Simulation summary

When an In atom (bonded to 4 O; to 5 O without the defect; 2.75 Å from the defect) at an O vacancy holding one H (charge +1; as H on metal; the missing O was bonded to 4 In; nearest metals In at 2.1 Å, In at 2.2 Å, In at 2.4 Å, In at 2.7 Å and Zn at 3.0 Å) in amorphous In-Ga-Zn oxide (In:Ga:Zn = 2:1:3) is calculated with DFT-r2SCAN (remark: not checked against measurements; a learned potential made the glass; without the cell's charged background, about 0.2 eV higher per unit of positive charge; with the core hole its sign may differ), the initial-state In 1s binding-energy shift (relative to its element's mean in the defect-free film) is 0.44 eV and the initial-state In 1s binding-energy shift (relative to the same atom without the defect) is 0.53 eV. We ran DFT-r2SCAN on an In atom (bonded to 4 O and 1 H; to 5 O without the defect; 2.10 Å from the defect) at an O vacancy holding one H (charge +1; as H on metal; the missing O was bonded to 4 In; nearest metals In at 2.1 Å, In at 2.2 Å, In at 2.2 Å, In at 2.4 Å and In at 3.8 Å) in amorphous indium zinc oxide with an atomic In:Zn ratio of 5:1 (remark: not checked against measurements; a learned potential made the glass; includes a lasting rearrangement of the glass; without the cell's charged background, about 0.2 eV higher per unit of positive charge; with the core hole its sign may differ) and found that its initial-state In 1s binding-energy shift (relative to its element's mean in the defect-free film) is 0.14 eV and its initial-state In 1s binding-energy shift (relative to the same atom without the defect) is 0.37 eV. When an In atom (bonded to 5 O; 3.13 Å from the defect) at interstitial H (charge +1; as a hydroxyl; nearest metals Zn at 2.3 Å, Zn at 2.5 Å, In at 2.6 Å, In at 2.8 Å and In at 2.8 Å) in a-InGaZnO (In:Ga:Zn = 3:1:1) is calculated with DFT-r2SCAN (remark: not checked against measurements; a learned potential made the glass; includes a lasting rearrangement of the glass; without the cell's charged background, about 0.2 eV higher per unit of positive charge; with the core hole its sign may differ), the initial-state In 1s binding-energy shift (relative to its element's mean in the defect-free film) is -0.01 eV and the initial-state In 1s binding-energy shift (relative to the same atom without the defect) is -0.15 eV. We ran DFT-r2SCAN on an In atom (bonded to 5 O; 3.58 Å from the defect) at an O vacancy holding one H (charge -1; as H on metal; the missing O was bonded to 2 In, 1 Ga and 1 Zn; nearest metals In at 2.1 Å, Zn at 2.1 Å, Ga at 2.3 Å, In at 2.9 Å and Ga at 3.4 Å) in amorphous In-Ga-Zn oxide (In:Ga:Zn = 2:3:1) (remark: not checked against measurements; a learned potential made the glass; it may ionize in a larger cell; metals trap two of the electrons, and in HSE06 such forms are almost never as stable as charge +1; without the cell's charged background, about 0.2 eV higher per unit of positive charge; with the core hole its sign may differ) and found that its initial-state In 1s binding-energy shift (relative to its element's mean in the defect-free film) is 0.27 eV and its initial-state In 1s binding-energy shift (relative to the same atom without the defect) is 0.34 eV. When an In atom (bonded to 6 O; 3.82 Å from the defect) at an O vacancy (charge +2; the missing O was bonded to 3 In and 1 Zn; nearest metals In at 2.0 Å, Zn at 2.4 Å, In at 2.5 Å, In at 2.6 Å and Zn at 3.2 Å) in amorphous In-Zn oxide (In:Zn = 2:1) is calculated with DFT-r2SCAN (remark: not checked against measurements; a learned potential made the glass; without the cell's charged background, about 0.2 eV higher per unit of positive charge; with the core hole its sign may differ), the initial-state In 1s binding-energy shift (relative to its element's mean in the defect-free film) is -0.22 eV and the initial-state In 1s binding-energy shift (relative to the same atom without the defect) is 0.06 eV. We ran DFT-r2SCAN on an In atom (bonded to 6 O; 2.76 Å from the defect) at interstitial H (charge +1; as a hydroxyl; nearest metals In at 2.5 Å, In at 2.5 Å, In at 2.8 Å, In at 3.0 Å and In at 3.1 Å) in amorphous indium gallium oxide with an atomic In:Ga ratio of 2:1 (remark: not checked against measurements; a learned potential made the glass; without the cell's charged background, about 0.2 eV higher per unit of positive charge; with the core hole its sign may differ) and found that its initial-state In 1s binding-energy shift (relative to its element's mean in the defect-free film) is 0.04 eV and its initial-state In 1s binding-energy shift (relative to the same atom without the defect) is 0.13 eV. When an In atom (bonded to 6 O; 3.39 Å from the defect) at interstitial H (charge +1; as a hydroxyl; nearest metals Ga at 2.3 Å, Zn at 2.3 Å, Ga at 2.4 Å, Ga at 2.5 Å and In at 2.8 Å) in a-InGaZnO (In:Ga:Zn = 1:4:1) is calculated with DFT-r2SCAN (remark: not checked against measurements; a learned potential made the glass; without the cell's charged background, about 0.2 eV higher per unit of positive charge; with the core hole its sign may differ), the initial-state In 1s binding-energy shift (relative to its element's mean in the defect-free film) is 0.18 eV and the initial-state In 1s binding-energy shift (relative to the same atom without the defect) is 0.22 eV.